Relaxed structures from a DFT study of a Si dangling bond (backed by three Si, a centre of the Pb family) near the interface of SiO2 on Si0.75Ge0.25(110) strained to Si

They can include metastable forms and reference structures, such as a clean host or a free molecule. Learned potentials proposed many of the starting structures, and made any amorphous part.

A reaction's end (Ge24H8O74Si128), relaxed in r2SCAN:
234
Lattice="10.8886 0 0 0 11.5491 0 -0.1192 0.8476 31.2664" pbc="T T T"
Si 1.512 4.108 0.538
Si 1.494 0.33 0.617
Si 7.936 2.167 0.632
Si 7.971 6.084 0.632
Si 2.867 6.048 0.673
Si 1.465 7.908 0.655
Si 2.728 9.889 0.702
Si 6.637 0.22 0.85
Si 2.9 2.211 0.768
Si 6.686 4.141 0.835
Si 6.717 8.042 0.842
Si 8.08 9.941 0.806
Si 0.008 0.309 2.504
Si 9.5 2.208 2.452
Si 0.024 4.126 2.451
Si 9.5 6.029 2.463
Ge 0.019 7.956 2.572
Si 9.545 9.93 2.62
Si 4.032 6.054 2.707
Si 3.992 9.91 2.69
Si 5.35 0.254 2.777
Si 4.046 2.187 2.784
Ge 5.405 4.127 2.807
Ge 5.399 8.001 2.791
Si 1.242 0.274 4.54
Si 8.165 2.197 4.461
Si 1.289 4.163 4.486
Si 8.204 6.046 4.492
Si 6.788 0.293 4.61
Ge 2.616 2.203 4.644
Si 2.672 6.05 4.599
Si 1.303 7.947 4.609
Ge 2.647 9.905 4.632
Ge 8.188 9.908 4.6
Si 6.859 4.132 4.655
Si 6.828 7.949 4.668
Si 10.854 0.247 6.507
Ge 9.47 2.172 6.476
Ge -0.016 4.152 6.491
Si 4.084 6.044 6.501
Si 9.499 6.089 6.464
Si -0.023 7.98 6.548
Si 5.461 0.259 6.552
Ge 4.079 2.209 6.589
Si 5.473 4.145 6.552
Si 5.437 7.973 6.567
Si 4.085 9.9 6.558
Si 9.515 9.891 6.579
Ge 8.126 6.061 8.422
Ge 1.349 0.266 8.469
Si 6.794 0.265 8.479
Si 2.705 2.22 8.53
Si 8.129 2.19 8.463
Si 1.339 4.107 8.477
Si 6.777 4.101 8.49
Ge 2.722 6.05 8.471
Si 1.341 7.995 8.474
Si 6.751 8.005 8.523
Si 2.742 9.873 8.497
Si 8.149 9.897 8.498
Si 9.494 2.186 10.389
Si -0.008 4.086 10.406
Si 4.08 6.083 10.43
Ge 9.546 6.06 10.397
Si 0.02 8.016 10.428
Si 9.517 9.897 10.417
Si -0.031 11.817 10.436
Ge 5.409 11.812 10.431
Si 4.015 2.2 10.466
Ge 5.421 4.123 10.457
Si 5.435 7.985 10.479
Si 4.039 9.86 10.467
Si 8.142 2.188 12.319
Si 2.679 2.185 12.396
Si 1.319 4.099 12.351
Si 6.791 4.09 12.409
Ge 8.145 6.049 12.388
Ge 2.679 6.062 12.353
Si 1.308 8.016 12.405
Si 6.753 7.989 12.436
Si 2.708 9.895 12.415
Ge 8.172 9.895 12.397
Si 1.345 11.802 12.36
Si 6.785 11.83 12.379
Si 4.061 2.169 14.301
Ge 9.521 2.209 14.259
Si 0.015 4.142 14.304
Si 5.432 4.068 14.325
Ge 4.109 6.061 14.328
Si 9.539 6.059 14.315
Si 5.418 11.82 14.284
Si -0.022 7.979 14.358
Si 5.432 8.03 14.394
Si 4.036 9.915 14.382
Si 9.486 9.862 14.4
Ge 0.022 11.776 14.355
Si 1.473 4.083 16.159
Ge 8.078 6.051 16.201
Si 6.729 11.815 16.215
Si 2.808 2.157 16.278
Ge 8.186 2.178 16.27
Si 6.742 4.086 16.263
Si 2.737 6.023 16.26
Si 8.075 9.911 16.294
Si 1.372 11.849 16.337
Ge 1.332 7.968 16.355
Si 6.692 8.015 16.395
Si 2.733 9.923 16.384
Si 9.527 5.941 18.048
Si 0.189 4.189 18.065
Si 4.145 2.159 18.243
Si 9.658 2.325 18.174
Si 5.452 4.102 18.237
Si 4.032 5.972 18.203
Si 10.691 7.967 18.232
Si 9.445 9.962 18.192
Si 5.487 11.77 18.207
Si -0.028 11.822 18.25
Si 5.285 7.925 18.372
Si 4.006 9.962 18.409
O 6.694 11.654 19.31
H 3.206 2.17 19.405
O 8.643 2.765 19.4
O 8.623 5.516 19.368
O 1.024 4.339 19.499
O 6.399 4.122 19.596
O 3.105 5.962 19.565
O 0.85 11.615 19.634
O 8.699 10.067 19.664
O 6.098 7.627 19.8
O 3.077 10.217 19.768
Si 7.977 4.142 19.942
Si 1.9 5.34 20.432
Si 7.508 10.85 20.443
Si 0.255 7.921 20.525
Si 1.73 10.646 20.583
O 1.023 6.565 21.014
O 1.001 9.276 21.027
H 9.811 7.906 21.152
O 6.71 9.692 21.246
Si 6.142 8.185 21.312
O 8.263 4.149 21.506
O 5.008 11.842 21.478
O 8.084 11.921 21.505
H 4.457 11.063 21.593
O 2.48 4.513 21.685
H 4.484 1.024 21.826
O 4.661 8.269 21.995
O 1.977 11.465 21.955
O 6.997 7.213 22.306
O 3.09 2.111 22.609
O 4.94 3.991 22.587
Si 3.344 3.712 22.757
Si 7.677 0.846 22.995
O 6.623 2.06 23.038
Si 8.725 4.625 22.957
O 9.206 6.179 23.028
Si 2.057 0.983 23.17
O 9.954 3.728 23.467
Si 8.117 7.292 23.494
O 0.688 1.7 23.624
Si 6.087 3.455 23.621
Si 4.475 8.357 23.606
O 8.435 8.886 23.658
O 9.018 1.274 23.776
O 7.361 4.432 23.834
O 7.013 11.173 23.784
O 3.24 9.316 23.97
Si 10.187 2.293 24.18
O 4.125 6.883 24.206
O 2.923 4.071 24.286
O 5.848 8.922 24.261
Si 7.248 9.729 24.416
O 2.663 11.791 24.477
H 0.386 9.185 24.812
O 0.796 10.053 24.811
Si 2.389 10.267 24.971
O 5.34 3.309 25.061
O 7.837 6.874 25.056
Si 3.89 3.824 25.575
Si 3.616 6.725 25.743
O 10.124 2.535 25.789
O 2.015 6.999 25.839
O 7.613 9.944 25.976
O 10.303 7.172 26.12
O 9.085 4.895 26.331
O 3.994 5.261 26.32
Si 8.824 6.492 26.286
H 6.698 0.733 26.491
O 3.261 2.702 26.531
O 2.862 10.026 26.506
O 4.388 7.866 26.574
Si 0.818 7.049 26.926
Si 9.469 3.45 26.953
Si 6.781 10.912 26.995
O 5.311 10.305 27.168
Si 4.083 9.292 27.278
O 8.131 2.814 27.619
O 8.156 7.052 27.642
O 1.376 1.317 27.793
O 0.904 5.757 27.865
O 1.017 8.309 27.903
Si 2.652 2.287 27.957
O 10.482 3.598 28.211
O 7.477 10.89 28.455
O 9.866 12.041 28.548
O 2.179 3.632 28.733
O 9.685 9.439 28.71
O 3.744 1.488 28.848
Si 0.801 4.474 28.821
O 3.868 8.905 28.839
O 7.382 4.965 28.922
Si 7.455 3.366 28.987
Si 7.435 6.564 28.995
Si 0.539 12.135 28.962
O 5.932 2.85 29.07
O 5.93 7.165 29.077
Si 0.358 9.193 29.065
O 1.113 10.626 29.131
Si 8.935 10.824 29.096
Si 4.773 8.006 29.845
Si 4.809 2.07 29.917
O 8.311 2.921 30.303
O 8.326 6.99 30.294
O 0.66 1.344 30.391
O 0.553 4.892 30.364
O 0.474 8.526 30.531
O 3.786 6.997 30.644
O 8.872 10.915 30.703
O 5.529 0.91 30.78
H 3.555 10.753 30.83
O 4.007 3.058 30.917
O 5.519 9.016 30.861
H 5.592 5.038 30.984

A reaction's end (Ge24H8O74Si128), relaxed in r2SCAN:
234
Lattice="10.8886 0 0 0 11.5491 0 -0.1192 0.8476 31.2664" pbc="T T T"
Si 1.511 4.099 0.544
Si 1.496 0.327 0.614
Si 7.937 2.165 0.629
Si 7.971 6.083 0.629
Si 1.466 7.905 0.647
Si 2.865 6.041 0.674
Si 2.729 9.886 0.698
Si 6.636 0.22 0.849
Si 2.902 2.207 0.772
Si 6.687 4.139 0.832
Si 6.715 8.041 0.836
Si 8.079 9.94 0.8
Si 0.008 0.307 2.501
Si 9.499 2.206 2.451
Si 0.022 4.124 2.454
Si 9.499 6.029 2.461
Ge 0.02 7.955 2.566
Si 9.544 9.928 2.615
Si 4.031 6.052 2.708
Si 3.992 9.909 2.688
Si 5.351 0.252 2.778
Si 4.048 2.185 2.787
Ge 5.405 4.127 2.805
Ge 5.399 7.999 2.788
Si 1.242 0.274 4.538
Si 8.164 2.197 4.46
Si 1.288 4.163 4.488
Si 8.204 6.047 4.491
Si 6.788 0.293 4.612
Ge 2.617 2.203 4.647
Si 2.671 6.05 4.599
Si 1.302 7.947 4.606
Ge 2.647 9.905 4.63
Ge 8.188 9.908 4.597
Si 6.858 4.132 4.654
Si 6.827 7.95 4.666
Si 10.855 0.249 6.506
Ge 9.47 2.173 6.474
Ge -0.016 4.153 6.493
Si 4.083 6.046 6.501
Si 9.499 6.09 6.463
Si -0.024 7.983 6.546
Si 5.459 0.261 6.555
Ge 4.077 2.211 6.595
Si 5.471 4.147 6.551
Si 5.437 7.975 6.566
Si 4.083 9.902 6.557
Si 9.515 9.893 6.576
Ge 8.127 6.064 8.421
Ge 1.347 0.271 8.471
Si 6.793 0.27 8.483
Si 2.705 2.223 8.541
Si 8.128 2.193 8.46
Si 1.337 4.109 8.48
Si 6.776 4.104 8.488
Ge 2.72 6.053 8.471
Si 1.339 7.998 8.473
Si 6.752 8.008 8.52
Si 2.74 9.877 8.496
Si 8.148 9.902 8.494
Si 9.489 2.191 10.388
Si -0.009 4.087 10.411
Si 4.081 6.086 10.427
Ge 9.544 6.063 10.399
Si 0.018 8.021 10.428
Si 9.515 9.904 10.412
Si -0.032 11.825 10.439
Ge 5.41 11.819 10.439
Si 4.014 2.204 10.481
Ge 5.421 4.126 10.455
Si 5.434 7.989 10.475
Si 4.041 9.866 10.463
Si 8.137 2.195 12.318
Ge 2.679 6.064 12.347
Si 2.687 2.19 12.423
Si 1.322 4.101 12.356
Si 6.783 4.095 12.411
Ge 8.14 6.053 12.389
Si 1.316 8.022 12.398
Si 6.748 7.993 12.434
Si 2.709 9.905 12.407
Ge 8.165 9.902 12.386
Si 1.347 11.81 12.362
Si 6.778 11.838 12.395
Ge 9.53 2.219 14.246
Si 5.423 4.08 14.329
Si 0.023 4.15 14.31
Ge 4.091 6.067 14.331
Si 9.547 6.068 14.307
Si -0.011 7.981 14.348
Si 5.415 11.826 14.314
Si 4.055 2.175 14.353
Si 5.414 8.034 14.384
Si 4.026 9.924 14.38
Si 9.501 9.86 14.368
Ge 0.025 11.783 14.357
Si 1.465 4.089 16.18
Si 6.769 4.119 16.238
Ge 8.09 6.085 16.189
Si 8.083 9.882 16.243
Si 6.788 11.811 16.213
Ge 8.194 2.2 16.25
Si 2.725 6.033 16.27
Si 2.802 2.161 16.351
Ge 1.311 7.973 16.366
Si 6.667 8.019 16.381
Si 2.709 9.926 16.371
Si 1.348 11.85 16.359
Si 0.153 4.22 18.07
Si 9.514 5.976 18.053
Si 9.63 2.336 18.164
Si 5.491 4.152 18.204
Si 4.025 5.986 18.211
Si 9.392 9.942 18.162
Si 5.512 11.763 18.168
Si 4.262 2.179 18.265
Si 10.691 7.985 18.273
Si 10.799 11.793 18.262
Si 5.27 7.948 18.375
Si 4 9.99 18.369
H 1.355 2.145 18.546
H 1.689 2.137 19.212
O 8.595 2.776 19.375
O 8.616 5.541 19.373
O 0.946 4.426 19.517
O 6.454 11.708 19.526
O 6.391 4.178 19.599
O 3.102 5.945 19.574
O 8.521 10.058 19.567
O 3.112 10.343 19.73
O 0.73 11.479 19.659
O 3.554 2.204 19.778
O 6.095 7.682 19.8
Si 7.969 4.165 19.939
H 4.015 1.772 20.504
Si 1.892 5.346 20.454
Si 7.437 10.84 20.467
Si 0.309 7.941 20.567
Si 1.76 10.651 20.587
O 1.041 6.576 21.063
O 1.151 9.235 21.062
H 9.868 7.998 21.205
Si 6.1 8.192 21.33
O 6.643 9.718 21.323
O 8.287 4.142 21.498
O 8.097 11.885 21.508
O 2.463 4.502 21.698
O 1.978 11.512 21.929
O 4.615 8.224 21.994
O 6.974 7.217 22.306
O 3.147 2.106 22.634
O 4.955 4.009 22.573
Si 3.36 3.71 22.751
Si 7.71 0.852 22.993
O 6.613 2.034 22.972
Si 8.74 4.622 22.95
O 9.19 6.185 23.017
Si 2.097 0.992 23.167
O 9.988 3.75 23.462
Si 8.096 7.291 23.492
O 0.725 1.718 23.631
Si 6.093 3.432 23.59
Si 4.435 8.345 23.602
O 8.405 8.886 23.659
O 9.043 1.307 23.756
O 7.381 4.387 23.826
O 7.023 11.195 23.788
O 3.183 9.274 23.975
Si 10.224 2.314 24.174
O 4.131 6.869 24.217
O 5.804 8.955 24.237
O 2.944 4.08 24.282
Si 7.216 9.736 24.408
O 2.673 11.769 24.471
H 0.345 9.21 24.849
O 0.769 10.071 24.839
O 5.352 3.273 25.033
Si 2.369 10.257 24.974
O 7.827 6.864 25.053
Si 3.912 3.809 25.564
O 10.134 2.542 25.784
Si 3.627 6.703 25.753
O 2.023 6.959 25.857
O 7.576 9.938 25.971
O 10.302 7.168 26.11
O 9.084 4.893 26.331
O 4.031 5.242 26.32
Si 8.822 6.489 26.281
H 6.667 0.727 26.492
O 3.276 2.692 26.523
O 2.857 10.013 26.505
O 4.389 7.856 26.58
Si 0.814 7.041 26.926
Si 9.47 3.447 26.951
Si 6.761 10.908 27
O 5.296 10.296 27.201
Si 4.07 9.279 27.285
O 8.131 2.809 27.614
O 8.155 7.052 27.637
O 1.38 1.318 27.786
Si 2.657 2.29 27.947
O 0.874 5.765 27.888
O 1.014 8.313 27.888
O 10.48 3.588 28.212
O 7.48 10.895 28.449
O 9.87 12.043 28.544
O 2.18 3.639 28.714
O 9.686 9.441 28.705
O 3.743 1.493 28.848
Si 0.795 4.468 28.824
O 3.849 8.883 28.844
O 7.387 4.962 28.917
Si 7.457 3.363 28.982
Si 7.436 6.561 28.991
Si 0.544 12.136 28.956
O 5.933 2.851 29.069
O 5.929 7.158 29.076
Si 0.36 9.194 29.056
O 1.117 10.627 29.124
Si 8.938 10.827 29.09
Si 4.769 7.994 29.846
Si 4.807 2.073 29.916
O 8.311 2.918 30.3
O 8.326 6.989 30.29
O 0.667 1.345 30.386
O 0.551 4.87 30.372
O 0.479 8.523 30.52
O 3.791 6.981 30.651
O 8.871 10.917 30.698
O 5.526 0.913 30.78
H 3.558 10.752 30.827
O 4.006 3.061 30.917
O 5.515 9.01 30.857
H 5.594 5.034 30.981

A reaction's end (Ge24H8O74Si128), relaxed in r2SCAN:
234
Lattice="10.8886 0 0 0 11.5491 0 -0.1192 0.8476 31.2664" pbc="T T T"
Si 1.509 4.108 0.54
Si 1.492 0.33 0.615
Si 7.935 2.168 0.632
Si 7.972 6.085 0.63
Si 2.865 6.048 0.673
Si 1.463 7.909 0.653
Si 2.727 9.89 0.7
Si 6.636 0.221 0.849
Si 2.897 2.211 0.768
Si 6.686 4.142 0.833
Si 6.717 8.043 0.842
Si 8.079 9.942 0.805
Si 0.008 0.309 2.503
Si 9.5 2.208 2.451
Si 0.023 4.127 2.451
Si 9.5 6.03 2.462
Ge 0.02 7.956 2.572
Si 9.545 9.93 2.618
Si 4.031 6.054 2.707
Si 3.991 9.911 2.688
Si 5.349 0.254 2.776
Si 4.046 2.188 2.782
Ge 5.404 4.128 2.805
Ge 5.399 8.001 2.791
Si 1.243 0.275 4.539
Si 8.165 2.198 4.46
Si 1.289 4.164 4.485
Si 8.204 6.047 4.49
Si 6.789 0.294 4.608
Ge 2.617 2.204 4.641
Si 2.672 6.051 4.599
Si 1.304 7.948 4.609
Ge 2.648 9.906 4.63
Ge 8.188 9.908 4.599
Si 6.86 4.133 4.653
Si 6.829 7.95 4.667
Si 10.855 0.248 6.506
Si 5.463 0.26 6.549
Ge 9.471 2.173 6.474
Ge -0.016 4.154 6.49
Si 4.086 6.045 6.5
Si 9.5 6.09 6.461
Si -0.022 7.982 6.547
Ge 4.081 2.21 6.584
Si 5.474 4.146 6.55
Si 5.439 7.974 6.566
Si 4.086 9.901 6.556
Si 9.516 9.892 6.578
Ge 8.128 6.063 8.419
Ge 1.35 0.268 8.467
Si 6.797 0.266 8.476
Si 2.707 2.221 8.524
Si 8.131 2.191 8.463
Si 1.341 4.108 8.475
Si 6.779 4.103 8.488
Ge 2.724 6.051 8.47
Si 1.343 7.996 8.473
Si 6.753 8.007 8.521
Si 2.744 9.875 8.495
Si 8.151 9.898 8.498
Si 9.498 2.187 10.388
Si -0.006 4.087 10.404
Si 4.082 6.084 10.429
Ge 9.549 6.062 10.393
Si 0.024 8.017 10.427
Si 9.52 9.898 10.417
Si -0.028 11.818 10.435
Ge 5.413 11.813 10.428
Si 4.019 2.201 10.456
Ge 5.424 4.124 10.455
Si 5.437 7.986 10.477
Si 4.042 9.862 10.463
Si 8.146 2.189 12.318
Si 1.323 4.1 12.349
Si 2.682 2.186 12.382
Si 6.796 4.092 12.406
Ge 2.683 6.062 12.353
Ge 8.148 6.052 12.384
Si 1.312 8.017 12.405
Si 6.756 7.99 12.433
Si 2.712 9.896 12.412
Ge 8.176 9.895 12.398
Si 1.348 11.802 12.358
Si 6.79 11.83 12.375
Si 4.068 2.169 14.28
Ge 9.526 2.21 14.259
Si 0.017 4.145 14.3
Si 5.438 4.068 14.322
Ge 4.115 6.061 14.328
Si 9.542 6.061 14.311
Si 5.425 11.82 14.278
Si -0.016 7.98 14.359
Si 5.437 8.031 14.392
Si 4.041 9.916 14.378
Si 9.49 9.862 14.403
Ge 0.026 11.775 14.355
Si 2.812 2.162 16.247
Si 1.476 4.086 16.154
Ge 8.083 6.05 16.197
Si 6.732 11.814 16.213
Ge 8.193 2.174 16.273
Si 6.748 4.083 16.263
Si 2.744 6.023 16.262
Si 8.081 9.912 16.3
Si 1.377 11.85 16.335
Ge 1.34 7.969 16.357
Si 6.698 8.015 16.392
Si 2.741 9.926 16.381
Si 9.53 5.938 18.046
Si 0.194 4.186 18.064
Si 4.128 2.154 18.215
Si 9.668 2.318 18.178
Si 5.449 4.088 18.231
Si 4.044 5.969 18.206
Si 10.701 7.962 18.24
Si 9.455 9.955 18.2
Si 5.486 11.776 18.204
Si -0.015 11.815 18.26
Si 5.29 7.929 18.367
Si 4.017 9.966 18.405
H 3.12 2.196 19.313
O 6.732 11.642 19.273
O 8.66 2.759 19.412
O 8.61 5.51 19.357
O 1.026 4.345 19.5
O 6.398 4.08 19.595
O 3.119 5.953 19.57
O 0.862 11.609 19.644
O 8.712 10.04 19.683
O 6.105 7.645 19.796
O 3.088 10.219 19.754
Si 7.978 4.135 19.936
Si 1.908 5.339 20.433
Si 7.512 10.835 20.427
Si 0.276 7.927 20.533
Si 1.761 10.647 20.589
O 4.929 0.928 20.951
O 1.039 6.567 21.019
O 1.028 9.278 21.036
H 5.61 1.594 21.096
H 9.835 7.915 21.168
O 6.661 9.726 21.244
Si 6.123 8.202 21.309
H 4.206 1.231 21.517
O 8.248 4.152 21.506
O 8.049 11.93 21.496
O 2.48 4.508 21.69
O 4.647 8.236 21.996
O 1.995 11.478 21.955
O 7.004 7.238 22.293
O 3.074 2.116 22.648
O 4.938 3.974 22.589
Si 3.337 3.717 22.772
Si 7.687 0.839 23.002
O 6.626 2.055 23.023
Si 8.719 4.624 22.954
O 9.198 6.178 23.025
Si 2.054 0.97 23.188
O 9.945 3.719 23.46
Si 8.115 7.302 23.487
O 0.682 1.688 23.638
Si 6.085 3.449 23.627
Si 4.459 8.347 23.601
O 8.427 8.897 23.659
O 9.021 1.261 23.784
O 7.359 4.422 23.839
O 6.99 11.174 23.772
O 3.219 9.291 23.98
Si 10.187 2.291 24.186
O 4.13 6.872 24.215
O 2.929 4.091 24.298
O 5.832 8.924 24.253
Si 7.229 9.73 24.412
O 2.651 11.773 24.494
H 0.369 9.171 24.816
O 0.78 10.038 24.822
O 7.838 6.879 25.05
Si 2.375 10.248 24.979
O 5.339 3.297 25.064
Si 3.894 3.825 25.586
O 10.116 2.538 25.791
Si 3.623 6.721 25.752
O 2.02 6.989 25.85
O 7.595 9.956 25.97
O 10.305 7.17 26.115
O 9.08 4.898 26.328
O 4.009 5.259 26.334
Si 8.822 6.495 26.281
H 6.681 0.741 26.495
O 3.258 2.701 26.534
O 2.849 10.011 26.514
O 4.394 7.865 26.58
Si 0.817 7.045 26.928
Si 9.461 3.454 26.956
Si 6.767 10.919 26.996
O 5.297 10.311 27.173
Si 4.076 9.289 27.284
O 8.122 2.816 27.617
O 8.154 7.054 27.637
O 1.372 1.315 27.791
O 0.895 5.753 27.868
O 1.011 8.304 27.907
Si 2.647 2.286 27.959
O 10.474 3.597 28.214
O 7.471 10.892 28.451
O 9.861 12.042 28.545
O 2.172 3.631 28.734
O 9.678 9.439 28.707
O 3.74 1.488 28.85
Si 0.794 4.472 28.824
O 3.863 8.902 28.844
O 7.381 4.968 28.918
Si 7.449 3.369 28.986
Si 7.435 6.566 28.992
Si 0.534 12.134 28.962
O 5.926 2.854 29.067
O 5.93 7.166 29.077
Si 0.351 9.192 29.066
O 1.107 10.625 29.129
Si 8.93 10.825 29.093
Si 4.773 8.004 29.848
Si 4.805 2.072 29.917
O 8.306 2.922 30.301
O 8.327 6.992 30.29
O 0.656 1.343 30.39
O 0.548 4.89 30.367
O 0.466 8.528 30.532
O 3.788 6.993 30.647
O 8.867 10.917 30.7
O 5.529 0.913 30.778
H 3.553 10.754 30.827
O 4.004 3.06 30.916
O 5.518 9.016 30.862
H 5.593 5.038 30.982

A reaction's end (Ge24H8O74Si128), relaxed in r2SCAN:
234
Lattice="10.8886 0 0 0 11.5491 0 -0.1192 0.8476 31.2664" pbc="T T T"
Si 1.51 4.1 0.543
Si 1.494 0.327 0.613
Si 7.935 2.166 0.63
Si 7.969 6.084 0.628
Si 1.465 7.905 0.647
Si 2.863 6.042 0.674
Si 2.728 9.887 0.698
Si 6.635 0.22 0.848
Si 2.9 2.207 0.772
Si 6.685 4.139 0.832
Si 6.713 8.041 0.836
Si 8.077 9.94 0.799
Si 0.007 0.308 2.501
Si 9.498 2.207 2.45
Si 0.021 4.125 2.453
Si 9.497 6.03 2.461
Ge 0.018 7.956 2.566
Si 9.542 9.929 2.615
Si 4.03 6.053 2.707
Si 3.99 9.91 2.688
Si 5.35 0.253 2.777
Si 4.047 2.186 2.787
Ge 5.404 4.127 2.804
Ge 5.397 8 2.788
Si 1.24 0.275 4.538
Si 8.163 2.198 4.46
Si 1.287 4.164 4.487
Si 8.202 6.048 4.49
Si 6.786 0.294 4.612
Ge 2.615 2.204 4.646
Si 2.669 6.052 4.599
Si 1.3 7.948 4.606
Ge 2.646 9.906 4.63
Ge 8.187 9.909 4.597
Si 6.857 4.133 4.653
Si 6.826 7.951 4.666
Si 10.854 0.25 6.506
Ge 9.469 2.174 6.474
Ge -0.018 4.155 6.492
Si 4.082 6.047 6.501
Si 9.498 6.091 6.463
Si -0.025 7.984 6.546
Si 5.458 0.262 6.554
Ge 4.076 2.212 6.595
Si 5.47 4.148 6.551
Si 5.436 7.976 6.565
Si 4.082 9.903 6.557
Si 9.513 9.895 6.575
Ge 8.125 6.066 8.421
Ge 1.346 0.272 8.471
Si 6.792 0.271 8.483
Si 2.704 2.225 8.54
Si 8.127 2.195 8.46
Si 1.336 4.111 8.48
Si 6.775 4.106 8.487
Ge 2.719 6.055 8.47
Si 1.338 8 8.473
Si 6.751 8.01 8.52
Si 2.739 9.879 8.496
Si 8.147 9.903 8.494
Si 9.489 2.192 10.387
Si -0.01 4.089 10.41
Si 4.08 6.089 10.426
Ge 9.544 6.065 10.399
Si 0.017 8.024 10.428
Si 9.514 9.906 10.412
Si -0.033 11.827 10.439
Ge 5.409 11.821 10.439
Si 4.013 2.206 10.481
Ge 5.42 4.128 10.454
Si 5.433 7.991 10.475
Si 4.041 9.869 10.463
Si 8.137 2.198 12.318
Ge 2.677 6.067 12.346
Si 2.686 2.193 12.422
Si 1.321 4.104 12.354
Si 6.782 4.098 12.409
Ge 8.14 6.055 12.39
Si 1.315 8.026 12.398
Si 6.748 7.996 12.434
Si 2.709 9.908 12.408
Ge 8.165 9.905 12.386
Si 1.346 11.813 12.363
Si 6.777 11.841 12.395
Ge 9.53 2.222 14.246
Si 5.422 4.082 14.326
Si 0.024 4.153 14.309
Ge 4.091 6.069 14.329
Si 9.549 6.073 14.307
Si -0.012 7.987 14.347
Si 5.415 11.831 14.312
Si 4.054 2.178 14.353
Si 5.413 8.036 14.383
Si 4.027 9.928 14.38
Si 9.497 9.865 14.371
Ge 0.025 11.786 14.358
Si 1.47 4.088 16.176
Si 6.774 4.126 16.23
Ge 8.094 6.091 16.191
Si 8.074 9.888 16.244
Si 6.781 11.821 16.215
Ge 8.195 2.204 16.25
Si 2.726 6.036 16.268
Si 2.808 2.162 16.355
Ge 1.314 7.977 16.363
Si 6.664 8.023 16.38
Si 2.71 9.93 16.371
Si 1.349 11.854 16.36
Si 0.16 4.217 18.065
Si 9.523 5.976 18.052
Si 9.633 2.337 18.164
Si 5.502 4.168 18.196
Si 4.024 5.993 18.209
Si 9.387 9.938 18.16
Si 5.512 11.773 18.177
Si 4.276 2.199 18.272
Si 10.695 7.987 18.269
Si 10.793 11.788 18.259
Si 5.268 7.955 18.376
Si 4 9.999 18.37
H 1.346 2.093 18.595
H 1.727 2.173 19.23
O 8.603 2.782 19.376
O 8.64 5.546 19.383
O 0.957 4.418 19.51
O 6.468 11.703 19.522
O 6.405 4.199 19.586
O 3.105 5.948 19.574
O 8.53 10.052 19.573
O 3.112 10.37 19.731
O 0.712 11.459 19.66
O 3.623 2.33 19.801
O 6.097 7.684 19.798
Si 7.979 4.172 19.939
H 3.767 1.642 20.459
Si 1.897 5.341 20.451
Si 7.444 10.836 20.47
Si 0.309 7.934 20.564
Si 1.75 10.642 20.588
O 1.033 6.565 21.056
O 1.166 9.219 21.063
H 9.87 8 21.204
Si 6.104 8.19 21.329
O 6.645 9.716 21.323
O 8.285 4.142 21.5
O 8.103 11.881 21.512
O 2.465 4.504 21.699
O 1.969 11.514 21.923
O 4.618 8.221 21.992
O 6.978 7.214 22.304
O 3.138 2.098 22.619
O 4.959 4.004 22.574
Si 3.365 3.702 22.742
Si 7.712 0.847 22.996
O 6.619 2.032 22.976
Si 8.739 4.62 22.952
O 9.192 6.182 23.02
Si 2.091 0.99 23.167
O 9.985 3.744 23.462
Si 8.098 7.288 23.491
O 0.723 1.714 23.636
Si 6.095 3.428 23.592
Si 4.437 8.341 23.6
O 8.406 8.884 23.658
O 9.044 1.298 23.763
O 7.381 4.386 23.829
O 7.021 11.19 23.787
O 3.185 9.272 23.97
Si 10.222 2.31 24.178
O 4.129 6.865 24.214
O 5.806 8.949 24.236
O 2.946 4.064 24.275
Si 7.217 9.731 24.408
O 2.673 11.764 24.466
O 0.77 10.065 24.831
H 0.344 9.206 24.857
O 5.353 3.268 25.035
Si 2.369 10.251 24.971
O 7.826 6.863 25.053
Si 3.911 3.802 25.559
O 10.133 2.542 25.787
Si 3.625 6.699 25.75
O 2.021 6.959 25.855
O 7.577 9.935 25.971
O 10.301 7.168 26.111
O 9.084 4.894 26.333
O 4.025 5.236 26.314
Si 8.821 6.489 26.281
H 6.667 0.724 26.492
O 3.275 2.687 26.522
O 2.856 10.008 26.502
O 4.387 7.85 26.579
Si 0.814 7.04 26.925
Si 9.468 3.448 26.953
Si 6.76 10.905 26.999
O 5.295 10.292 27.196
Si 4.07 9.274 27.282
O 8.129 2.809 27.615
O 8.154 7.052 27.637
O 1.378 1.317 27.786
Si 2.655 2.287 27.946
O 0.874 5.763 27.886
O 1.013 8.311 27.888
O 10.477 3.587 28.215
O 7.477 10.89 28.448
O 9.867 12.041 28.544
O 2.179 3.638 28.713
O 9.685 9.439 28.705
O 3.741 1.491 28.849
Si 0.794 4.467 28.824
O 3.849 8.882 28.842
O 7.386 4.963 28.917
Si 7.455 3.363 28.983
Si 7.434 6.561 28.991
Si 0.541 12.135 28.956
O 5.931 2.851 29.069
O 5.928 7.158 29.076
Si 0.359 9.192 29.056
O 1.115 10.626 29.124
Si 8.935 10.825 29.09
Si 4.768 7.994 29.846
Si 4.805 2.073 29.916
O 8.309 2.918 30.3
O 8.325 6.989 30.29
O 0.664 1.343 30.386
O 0.552 4.871 30.371
O 0.478 8.523 30.52
O 3.789 6.981 30.651
O 8.87 10.916 30.698
O 5.525 0.913 30.78
H 3.556 10.752 30.827
O 4.004 3.061 30.917
O 5.513 9.01 30.857
H 5.593 5.034 30.98
